Relaxed structures from a DFT study of Co on Ga's site at the threading screw (c-type) dislocation in GaN (P63mc)

They can include metastable forms and reference structures, such as a clean host or a free molecule. Learned potentials proposed many of the starting structures, and made any amorphous part.

The defect in the dipole's cell (CoGa335N336, net moment 4 μB), relaxed in r2SCAN:
672
Lattice="17.5781 -19.2567 2.5678 20.6375 19.2567 -2.5087 0 0 10.3674" pbc="T T T"
N 15.38 13.303 -1.402
N 16.966 10.537 -1.344
N 23.313 10.563 -1.303
N 24.896 13.328 -1.292
N 20.139 10.553 -1.246
N 18.548 13.313 -1.197
N 21.722 13.324 -1.164
N 20.117 16.084 -0.955
N 23.293 16.093 -0.994
Ga 13.75 8.702 -0.921
Ga 26.521 8.729 -0.882
Ga 15.346 11.456 -0.807
Ga 15.344 5.951 -0.66
Ga 24.919 5.988 -0.669
Ga 16.941 8.705 -0.687
Ga 23.329 8.728 -0.665
Ga 24.926 11.476 -0.731
Ga 20.135 8.719 -0.599
Ga 18.536 11.461 -0.624
Ga 21.731 11.471 -0.599
Ga 16.936 14.21 -0.584
Ga 18.54 5.965 -0.509
Ga 21.731 5.979 -0.509
Ga 20.127 14.214 -0.466
Ga 23.322 14.222 -0.512
N 4.249 3.242 -0.253
Ga 16.952 3.214 -0.327
Ga 20.142 3.226 -0.276
Ga 23.321 3.244 -0.338
Ga 18.517 16.957 -0.252
Ga 21.704 16.965 -0.23
Ga 12.197 0.462 0.02
Ga 15.384 0.467 -0.008
Ga 18.568 0.471 0.005
Ga 21.74 0.484 0.016
Ga 24.887 0.515 -0.007
N 32.818 3.226 0.026
N 7.495 3.231 0.057
N 9.263 0.388 0.233
Ga 2.632 2.289 0.229
Ga 23.385 -2.263 0.382
Ga 5.828 2.287 0.351
Ga 34.46 2.264 0.384
N 28.258 -3.163 0.475
Ga 13.825 -2.284 0.482
N 9.052 5.952 0.5
N 31.228 5.961 0.498
Ga 26.567 -2.239 0.613
Ga 31.255 2.259 0.656
N 29.568 3.215 0.692
N 10.62 8.706 0.692
N 29.656 8.728 0.745
Ga 24.982 -5.015 0.78
N 8.948 -3.147 0.776
N 10.739 3.215 0.806
N 7.43 -5.927 0.921
Ga 12.244 -5.024 0.909
Ga 10.634 -2.244 0.938
Ga 9.05 2.386 0.87
Ga 7.394 5.033 0.87
Ga 32.873 5.018 0.872
N 28.065 5.965 0.949
N 12.221 5.947 0.969
N 13.792 8.699 1.035
Ga 10.65 -7.772 1.146
Ga 26.57 -7.778 1.076
N 31.38 -3.163 1.126
Ga 8.986 7.781 1.147
N 26.486 8.731 1.075
N 15.391 11.442 1.146
Ga 28.154 -4.995 1.179
N 24.901 11.496 1.225
N 5.814 -3.165 1.315
Ga 29.71 5.023 1.345
N 15.371 5.922 1.297
N 24.903 5.955 1.286
N 16.964 8.689 1.268
N 23.314 8.721 1.29
N 18.555 11.463 1.33
Ga 29.74 -7.786 1.439
Ga 9.063 -4.986 1.364
N 13.8 3.138 1.437
N 26.497 3.171 1.358
Ga 10.582 5.026 1.388
N 18.551 5.934 1.446
N 21.73 5.948 1.445
N 20.139 8.707 1.355
N 21.727 11.48 1.355
N 16.98 14.22 1.37
N 23.31 14.253 1.443
Ga 7.478 -7.772 1.502
N 34.524 -3.172 1.501
Ga 29.734 -2.207 1.517
Ga 12.163 7.789 1.533
N 20.14 14.236 1.487
N 16.972 3.166 1.63
N 23.332 3.184 1.619
Ga 28.114 7.803 1.557
Ga 13.756 10.538 1.64
Ga 31.328 -5.03 1.67
N 7.163 -0.371 1.662
N 28.249 0.366 1.716
N 20.153 3.18 1.68
Ga 26.523 10.565 1.72
N 18.55 16.992 1.702
N 21.715 17.002 1.725
Ga 5.877 -5.031 1.784
N 1.023 -0.409 1.849
N 4.164 -0.39 1.804
N 32.88 -0.379 1.835
Ga 26.529 5.056 1.827
Ga 15.346 7.784 1.836
Ga 15.37 13.257 1.83
Ga 7.397 -2.253 1.888
N 36.069 -0.412 1.908
N 15.413 0.395 1.948
Ga 28.139 2.306 1.866
Ga 13.751 5.029 1.866
Ga 24.93 7.811 1.853
Ga 16.951 10.528 1.887
Ga 23.334 10.56 1.927
Ga 24.929 13.318 1.936
N 29.535 -0.286 2.041
N 12.251 0.29 1.975
N 18.589 0.419 1.962
N 21.775 0.426 1.973
N 24.977 0.415 1.956
Ga 18.544 7.792 1.995
Ga 21.738 7.806 2.002
Ga 20.14 10.547 1.985
Ga 18.545 13.286 2.033
Ga 32.906 -2.295 2.122
Ga 12.23 2.22 2.053
Ga 16.949 5.043 2.096
Ga 23.337 5.061 2.089
Ga 21.734 13.303 2.065
N 18.61 -16.022 2.249
Ga 4.249 -2.279 2.186
N 2.619 2.352 2.186
Ga 20.144 5.052 2.163
Ga 23.323 16.058 2.233
N 15.398 -16.028 2.307
N 17.017 -2.337 2.278
N 20.209 -2.325 2.262
N 23.413 -2.321 2.341
Ga 8.805 0.344 2.307
Ga 15.38 2.288 2.317
Ga 24.94 2.316 2.287
N 34.443 2.342 2.345
N 5.805 2.381 2.301
Ga 20.129 16.042 2.273
N 13.837 -2.362 2.434
Ga 18.563 2.301 2.397
Ga 21.751 2.31 2.398
N 17 -13.29 2.505
N 20.211 -13.284 2.51
N 18.613 -5.071 2.485
N 21.812 -5.062 2.533
N 18.607 -10.549 2.607
N 17.01 -7.814 2.631
N 20.213 -7.807 2.616
N 15.419 -5.081 2.585
N 26.647 -2.341 2.59
Ga 2.601 0.462 2.586
Ga 5.717 0.475 2.583
Ga 31.364 0.524 2.65
N 13.787 -13.293 2.663
N 23.425 -13.287 2.689
N 15.401 -10.555 2.688
N 21.815 -10.545 2.683
N 25.011 -5.048 2.736
Ga 17.005 -0.453 2.7
Ga 20.183 -0.445 2.703
Ga 23.371 -0.431 2.73
Ga 26.575 -0.43 2.747
Ga 34.483 0.439 2.67
Ga 37.655 0.452 2.661
N 31.234 2.409 2.656
Ga 17.015 -16.974 2.799
N 13.812 -7.818 2.798
N 23.414 -7.799 2.753
Ga 13.845 -0.459 2.752
N 8.964 2.271 2.826
N 7.423 5.062 2.824
N 32.848 5.063 2.831
N 12.199 -10.541 2.919
N 25.016 -10.548 2.914
N 12.232 -5.092 2.862
N 10.68 -2.422 2.898
N 26.602 -7.796 3.032
Ga 18.616 -3.201 2.978
Ga 21.803 -3.189 3.014
Ga 4.202 3.213 2.974
Ga 15.416 -14.229 3.13
Ga 18.607 -14.222 3.06
Ga 21.793 -14.219 3.145
N 10.61 -7.774 3.103
N 28.201 -5.064 3.138
Ga 15.444 -3.211 3.067
Ga 10.716 -0.535 3.106
N 9.033 7.77 3.105
Ga 17.015 -11.473 3.239
Ga 20.202 -11.465 3.239
Ga 17.027 -5.962 3.204
Ga 20.209 -5.951 3.181
Ga 25.002 -3.166 3.186
Ga 32.872 3.18 3.246
Ga 15.43 -8.723 3.345
Ga 18.614 -8.713 3.257
Ga 21.798 -8.706 3.321
Ga 23.392 -5.941 3.309
N 9.011 -4.993 3.325
Ga 7.378 3.181 3.269
N 29.639 5.023 3.307
Ga 13.827 -11.474 3.395
Ga 23.385 -11.466 3.4
N 29.786 -7.797 3.396
Ga 13.853 -5.976 3.385
Ga 12.302 -3.241 3.365
N 10.628 4.973 3.35
Ga 24.976 -8.709 3.535
N 7.434 -7.756 3.459
N 29.926 -2.496 3.457
N 12.205 7.755 3.491
N 28.071 7.791 3.514
Ga 12.239 -8.708 3.575
Ga 26.558 -5.95 3.602
N 31.417 -5.089 3.62
N 13.791 10.532 3.597
Ga 10.65 -11.47 3.693
Ga 10.656 -5.936 3.729
N 5.846 -4.981 3.743
Ga 28.191 -3.237 3.701
Ga 8.98 5.928 3.724
Ga 31.294 5.942 3.72
N 26.489 10.562 3.676
N 7.43 -2.172 3.847
N 27.988 2.272 3.827
N 13.796 4.987 3.824
N 26.464 5.044 3.781
N 15.377 7.766 3.792
N 24.897 7.803 3.807
N 16.965 10.538 3.84
N 15.377 13.306 3.783
Ga 9.064 -8.697 3.907
Ga 28.151 -8.711 3.864
Ga 29.677 3.201 3.923
N 18.553 7.781 3.948
Ga 10.573 8.703 3.919
N 20.139 10.554 3.938
N 23.313 10.563 3.881
N 24.896 13.328 3.892
Ga 29.75 -5.967 4.025
Ga 9.079 -3.166 3.981
N 12.242 2.178 3.998
Ga 10.566 3.14 3.998
N 23.307 5.041 4.042
N 21.726 7.796 3.955
Ga 29.704 8.716 3.973
N 18.545 13.315 3.988
N 21.721 13.325 4.02
Ga 7.478 -5.931 4.148
N 32.996 -2.287 4.068
N 4.256 -2.232 4.141
Ga 29.72 -0.72 4.1
N 16.967 5.013 4.051
N 20.14 5.029 4.117
N 24.88 2.285 4.239
Ga 12.154 5.934 4.196
Ga 28.112 5.966 4.175
N 20.114 16.087 4.229
N 23.292 16.094 4.19
N 15.383 2.248 4.271
Ga 13.75 8.702 4.263
Ga 26.524 8.726 4.303
Ga 31.391 -3.306 4.378
N 18.559 2.266 4.351
N 21.73 2.277 4.352
Ga 15.345 11.458 4.377
Ga 5.896 -3.176 4.539
N 2.645 0.502 4.539
N 5.849 0.536 4.515
Ga 15.344 5.952 4.523
Ga 24.923 5.988 4.514
Ga 16.94 8.706 4.497
Ga 23.33 8.728 4.519
Ga 24.926 11.475 4.453
N 31.321 0.335 4.586
N 34.503 0.479 4.619
N 37.675 0.491 4.615
Ga 26.51 3.259 4.578
Ga 20.135 8.719 4.585
Ga 18.535 11.462 4.561
Ga 21.731 11.471 4.585
Ga 16.933 14.213 4.602
Ga 34.528 -3.238 4.731
N 13.777 -0.509 4.709
N 16.978 -0.49 4.654
N 20.159 -0.481 4.657
N 23.316 -0.476 4.683
N 26.403 -0.473 4.706
Ga 13.743 3.201 4.659
Ga 18.54 5.965 4.675
Ga 21.732 5.979 4.674
Ga 20.126 14.215 4.718
Ga 23.321 14.222 4.672
N 17.005 -16.917 4.757
Ga 23.326 3.245 4.844
N 18.601 -3.227 4.933
Ga 7.506 -0.403 4.901
Ga 28.012 0.519 4.908
N 4.248 3.242 4.931
Ga 16.953 3.214 4.857
Ga 20.143 3.226 4.908
Ga 18.512 16.962 4.931
N 18.604 -14.175 5.014
N 15.393 -3.233 5.024
N 21.807 -3.22 4.97
Ga 32.922 -0.542 5.048
Ga 4.258 -0.448 5.037
Ga 21.702 16.966 4.954
N 15.404 -14.184 5.085
N 21.802 -14.165 5.099
N 20.214 -5.963 5.136
N 25.02 -3.212 5.147
Ga 1.057 -0.461 5.078
Ga 36.088 -0.476 5.137
N 10.464 -0.406 5.087
N 17.006 -11.445 5.194
N 20.209 -11.437 5.193
N 18.611 -8.704 5.211
N 17.006 -5.969 5.159
Ga 12.197 0.462 5.204
Ga 15.384 0.467 5.176
Ga 18.567 0.471 5.189
Ga 21.738 0.484 5.199
Ga 24.881 0.518 5.176
N 7.495 3.232 5.241
N 32.777 3.158 5.219
N 15.404 -8.709 5.299
N 21.817 -8.702 5.276
N 13.797 -5.966 5.342
N 23.423 -5.96 5.266
N 12.167 -3.207 5.328
N 13.803 -11.451 5.351
N 23.413 -11.446 5.355
N 9.263 0.389 5.417
Ga 2.631 2.289 5.413
Ga 15.415 -16.065 5.533
Ga 18.601 -16.051 5.477
N 12.199 -8.706 5.532
N 25.019 -8.713 5.492
Ga 17.008 -2.284 5.507
Ga 20.195 -2.278 5.489
Ga 5.827 2.288 5.535
N 10.608 -11.469 5.65
N 26.624 -5.95 5.562
Ga 23.384 -2.261 5.566
Ga 34.454 2.248 5.569
Ga 17.01 -13.305 5.734
Ga 20.194 -13.295 5.739
N 10.591 -5.938 5.689
Ga 18.611 -5.035 5.715
N 28.252 -3.16 5.662
Ga 13.825 -2.284 5.666
N 9.052 5.953 5.683
N 31.229 5.952 5.676
Ga 18.607 -10.546 5.837
N 28.199 -8.723 5.822
Ga 20.205 -7.787 5.846
Ga 15.426 -5.04 5.815
Ga 21.799 -5.027 5.762
Ga 26.565 -2.232 5.795
Ga 31.278 2.03 5.821
Ga 13.832 -13.31 5.892
Ga 23.378 -13.299 5.915
Ga 15.422 -10.552 5.918
Ga 21.794 -10.541 5.912
N 9.021 -8.703 5.864
Ga 17.018 -7.794 5.862
N 29.669 3.141 5.898
N 10.62 8.709 5.876
N 29.659 8.722 5.929
Ga 13.833 -7.794 6.029
Ga 23.392 -7.783 5.982
N 29.792 -5.947 5.982
Ga 24.982 -5.013 5.964
N 8.948 -3.147 5.96
N 10.739 3.216 5.989
Ga 32.857 4.981 6.044
Ga 12.239 -10.549 6.146
Ga 24.98 -10.55 6.141
N 7.43 -5.927 6.105
Ga 12.243 -5.025 6.093
Ga 10.634 -2.245 6.122
Ga 9.05 2.386 6.054
Ga 7.394 5.034 6.054
N 28.081 5.941 6.128
N 12.221 5.948 6.153
N 13.792 8.702 6.218
Ga 10.651 -7.773 6.33
Ga 26.57 -7.777 6.26
N 31.374 -3.155 6.312
Ga 8.987 7.783 6.33
N 26.492 8.723 6.258
N 15.39 11.449 6.33
Ga 28.154 -4.99 6.366
N 24.902 11.493 6.408
Ga 9.063 -4.986 6.548
N 5.814 -3.165 6.498
N 26.505 3.177 6.533
Ga 29.731 4.989 6.522
N 15.371 5.923 6.481
N 24.907 5.954 6.469
N 16.963 8.691 6.451
N 20.138 8.708 6.539
N 23.316 8.721 6.473
N 18.553 11.468 6.514
N 21.726 11.481 6.538
Ga 29.74 -7.784 6.623
N 13.8 3.139 6.621
Ga 10.582 5.026 6.572
N 18.552 5.935 6.63
N 21.731 5.949 6.629
N 16.975 14.233 6.555
N 23.31 14.252 6.627
Ga 7.479 -7.773 6.686
N 34.516 -3.169 6.689
Ga 29.74 -2.185 6.709
Ga 12.163 7.79 6.717
Ga 28.121 7.789 6.737
N 20.138 14.239 6.671
N 7.162 -0.372 6.846
N 16.972 3.167 6.814
N 23.335 3.185 6.801
Ga 13.756 10.542 6.824
Ga 31.326 -5.025 6.854
N 28.226 0.374 6.884
N 20.154 3.18 6.864
Ga 26.525 10.561 6.903
N 18.549 16.998 6.884
N 21.714 17.003 6.908
Ga 5.877 -5.032 6.968
N 1.022 -0.407 7.033
N 4.163 -0.39 6.987
N 32.888 -0.377 7.001
Ga 28.138 2.302 7.045
Ga 13.751 5.029 7.05
Ga 26.533 5.055 7.013
Ga 15.346 7.786 7.02
Ga 24.932 7.81 7.037
Ga 15.366 13.267 7.013
Ga 7.396 -2.253 7.072
N 36.065 -0.404 7.095
N 15.413 0.395 7.132
N 18.588 0.419 7.145
N 24.973 0.419 7.14
Ga 16.949 10.532 7.07
Ga 23.334 10.56 7.111
Ga 24.93 13.317 7.119
N 29.513 -0.224 7.205
N 12.251 0.29 7.159
N 21.773 0.427 7.157
Ga 12.23 2.22 7.237
Ga 18.543 7.793 7.179
Ga 21.738 7.806 7.186
Ga 20.139 10.549 7.168
Ga 18.541 13.292 7.217
Ga 21.733 13.303 7.249
Ga 32.897 -2.276 7.317
Ga 16.949 5.043 7.28
Ga 20.145 5.053 7.347
Ga 23.338 5.061 7.272
N 18.608 -16.023 7.434
Ga 4.248 -2.279 7.369
N 20.209 -2.325 7.445
N 2.617 2.353 7.37
Ga 23.322 16.058 7.417
N 15.39 -16.036 7.492
N 17.016 -2.337 7.462
N 23.413 -2.32 7.525
Ga 8.805 0.344 7.491
Ga 15.38 2.289 7.5
Ga 24.944 2.318 7.472
N 5.804 2.381 7.484
N 34.422 2.351 7.533
Ga 20.126 16.044 7.456
N 13.837 -2.362 7.617
Ga 18.563 2.301 7.581
Ga 21.752 2.311 7.581
N 16.996 -13.294 7.689
N 20.21 -13.284 7.694
N 18.613 -5.072 7.669
N 21.813 -5.062 7.716
N 13.777 -13.312 7.849
N 18.606 -10.551 7.791
N 17.008 -7.817 7.815
N 20.212 -7.807 7.8
N 15.418 -5.082 7.769
N 26.647 -2.332 7.774
Ga 2.6 0.463 7.77
Ga 5.717 0.475 7.766
Ga 37.652 0.454 7.845
Co 31.363 0.588 7.756
N 23.425 -13.287 7.873
N 15.397 -10.561 7.873
N 21.815 -10.544 7.866
N 23.415 -7.797 7.937
N 25.012 -5.045 7.92
Ga 13.845 -0.46 7.936
Ga 17.005 -0.453 7.883
Ga 20.182 -0.444 7.887
Ga 23.369 -0.43 7.914
Ga 26.566 -0.424 7.934
Ga 34.463 0.443 7.852
Ga 17.013 -16.977 7.983
N 13.811 -7.82 7.982
N 12.232 -5.093 8.046
N 8.964 2.271 8.01
N 31.149 2.422 8.037
N 7.423 5.062 8.008
N 32.837 5.079 8
N 12.197 -10.546 8.102
N 25.017 -10.546 8.098
N 10.679 -2.423 8.082
Ga 18.605 -14.223 8.243
N 26.606 -7.789 8.217
Ga 18.616 -3.202 8.161
Ga 21.804 -3.188 8.197
Ga 4.201 3.213 8.157
Ga 15.413 -14.235 8.315
Ga 21.793 -14.219 8.329
N 10.61 -7.776 8.287
N 28.208 -5.04 8.325
Ga 15.444 -3.212 8.251
Ga 10.716 -0.536 8.29
N 9.033 7.77 8.288
Ga 17.014 -11.476 8.423
Ga 20.201 -11.466 8.423
Ga 18.613 -8.714 8.441
Ga 17.027 -5.964 8.388
Ga 20.209 -5.952 8.365
Ga 25.004 -3.163 8.369
Ga 32.858 3.209 8.434
Ga 15.428 -8.727 8.528
Ga 21.798 -8.705 8.505
Ga 23.394 -5.939 8.492
N 9.011 -4.994 8.509
Ga 12.302 -3.242 8.548
Ga 7.377 3.181 8.452
N 10.627 4.973 8.534
N 29.621 5.04 8.483
Ga 13.822 -11.485 8.578
Ga 23.386 -11.465 8.584
N 7.435 -7.759 8.643
N 29.786 -7.79 8.58
Ga 13.853 -5.978 8.569
Ga 24.978 -8.705 8.718
N 29.936 -2.426 8.652
N 12.205 7.755 8.675
N 28.066 7.797 8.694
Ga 12.239 -8.712 8.759
Ga 26.565 -5.939 8.785
N 31.414 -5.069 8.804
N 13.791 10.531 8.78
Ga 10.651 -11.479 8.878
Ga 10.655 -5.937 8.912
N 5.846 -4.982 8.927
Ga 28.207 -3.205 8.884
Ga 8.98 5.928 8.907
Ga 31.281 5.943 8.905
N 26.488 10.564 8.858
Ga 28.152 -8.707 9.048
N 7.43 -2.173 9.031
N 27.943 2.254 8.996
N 13.796 4.987 9.008
N 26.46 5.043 8.968
N 15.377 7.766 8.975
N 24.896 7.803 8.991
Ga 9.064 -8.701 9.091
Ga 29.601 3.225 9.124
N 18.553 7.781 9.132
N 21.725 7.796 9.139
Ga 10.573 8.703 9.103
Ga 29.751 -5.958 9.208
Ga 9.079 -3.167 9.165
Ga 29.794 -0.606 9.242
N 12.242 2.178 9.181
Ga 10.566 3.14 9.182
N 16.967 5.013 9.234
N 23.304 5.04 9.225
Ga 29.701 8.718 9.155
Ga 7.479 -5.933 9.332
N 4.255 -2.233 9.325
N 32.986 -2.245 9.268
N 20.139 5.028 9.3
N 24.869 2.283 9.423
Ga 12.154 5.934 9.38
Ga 28.103 5.977 9.359
N 15.383 2.248 9.454
N 18.558 2.266 9.535
N 21.726 2.276 9.535
Ga 31.388 -3.282 9.56
Ga 5.896 -3.177 9.723
N 2.645 0.502 9.723
N 5.849 0.536 9.699
N 16.978 -0.491 9.838
N 20.16 -0.482 9.841
N 31.314 0.505 9.827
N 34.499 0.493 9.81
N 37.674 0.493 9.799
Ga 13.743 3.201 9.843
Ga 26.496 3.254 9.767
N 16.998 -16.915 9.941
Ga 34.52 -3.219 9.913
N 13.777 -0.509 9.892
N 23.32 -0.477 9.867
N 26.417 -0.477 9.894
N 18.601 -3.227 10.117
Ga 7.506 -0.403 10.084
Ga 28.025 0.512 10.106
N 18.602 -14.174 10.198
N 15.394 -3.233 10.207
N 21.808 -3.221 10.154
Ga 32.888 -0.473 10.227
Ga 4.257 -0.449 10.221
N 15.4 -14.182 10.27
N 21.801 -14.165 10.283
N 17.006 -5.969 10.342
N 20.214 -5.963 10.32
N 25.021 -3.214 10.33
Ga 1.056 -0.46 10.261
Ga 36.084 -0.472 10.317
N 10.465 -0.406 10.27
N 17.005 -11.444 10.377
N 20.209 -11.437 10.376
N 18.611 -8.704 10.394
N 23.423 -5.96 10.449
N 13.802 -11.448 10.533
N 23.412 -11.446 10.538
N 15.404 -8.709 10.482
N 21.817 -8.702 10.459
N 13.797 -5.966 10.526
N 12.168 -3.207 10.512
Ga 15.406 -16.063 10.717
Ga 18.597 -16.05 10.661
N 12.199 -8.706 10.716
N 25.019 -8.713 10.675
N 26.625 -5.951 10.744
Ga 17.008 -2.284 10.691
Ga 20.196 -2.278 10.673
N 10.606 -11.467 10.835
Ga 17.009 -13.305 10.918
Ga 20.193 -13.296 10.922
N 10.591 -5.937 10.872
Ga 18.611 -5.035 10.898
Ga 21.799 -5.028 10.945
Ga 18.607 -10.546 11.021
N 9.02 -8.701 11.047
N 28.2 -8.723 11.006
Ga 17.018 -7.793 11.045
Ga 20.205 -7.787 11.03
Ga 15.426 -5.04 10.999
Ga 13.827 -13.306 11.071
Ga 23.377 -13.3 11.099
Ga 15.422 -10.551 11.101
Ga 21.794 -10.541 11.095
Ga 13.833 -7.794 11.212
Ga 23.392 -7.783 11.165
N 29.794 -5.95 11.165
Ga 12.237 -10.548 11.329
Ga 24.98 -10.55 11.325
